compound	symmetry	system	functional	remark	surface energy [J m-2]
(0001)-oriented Pt3 Zr7 surface	P6_3mc, No. 186	-	r2SCAN	-	1.76
YCuTe2	P3m1	(01-12) surface	r2SCAN	-	0.35
(30-31)-oriented Al2 Fe3 Th1 surface	P6/mmm, No. 191	-	r2SCAN	-	1.77
(100)-oriented La1 Pd3 Sb2 surface	C2/m, No. 12	-	r2SCAN	-	0.88
(010)-oriented Ag8 Co1 S8 Sn3 Te4 surface	Fmm2, No. 42	-	r2SCAN+rVV10	-	0.42
(112)-oriented Ca1 Hf1 O3 surface	I4/mcm, No. 140	-	r2SCAN	perhaps lowered by a distortion	1.32
Rb3GdBr6	C2	(131) surface	r2SCAN+rVV10	-	0.21
Ti6IrZn	Pm-3	(321) surface	r2SCAN	-	2.11
(110)-oriented ordered Mg0.125Cd0.875BeSi2As4 surface	I-4, No. 82	-	r2SCAN	-	0.75
(01-12)-oriented Ga1 In1 O6 Zn3 surface	R3m, No. 160	-	r2SCAN	may be polar	1.47
(0001)-oriented Ir1 Na1 Se2 surface	P-3m1, No. 164	-	r2SCAN+rVV10	may be polar	1.11
(001)-oriented Ca1 Fe1 Mg14 O16 surface	Pmmm, No. 47	-	r2SCAN+U+rVV10	-	1.06
(11-20)-oriented In1 Sb1 Te3 surface	R3m, No. 160	-	r2SCAN+rVV10	-	0.43
(10-10)-oriented Ag3 Pd2 Sr1 surface	P6/mmm, No. 191	different surface termination	r2SCAN	-	1.10
(100)-oriented Ag8 Ga7 O16 Y1 surface	P1, No. 1	-	r2SCAN	-	0.97
(110)-oriented ordered Ga0.5Al0.5N surface	Pna2_1, No. 33	-	r2SCAN	-	2.17
MgNbFe4	F-43m	(210) surface	r2SCAN	-	2.34
(100)-oriented Hf2 Ni7 surface	C2/m, No. 12	non-spin-polarized	r2SCAN	-	2.49
(40-1)-oriented Mo1 Nb5 surface	C2/m, No. 12	-	r2SCAN	-	2.45
CaAsP2	P-1	(010) surface	r2SCAN	-	0.44
Mg4Ti5OsO16	P1	(10-2) surface	r2SCAN	may be polar	1.22
michenerite (BiPdTe)	-	(100)-oriented surface	r2SCAN	-	0.45
(02-21)-oriented Al3 Ir2 surface	P-3m1, No. 164	-	r2SCAN	-	1.74
CsZnPO4	Pna21	(210) surface	r2SCAN+rVV10	perhaps lowered by a distortion	0.63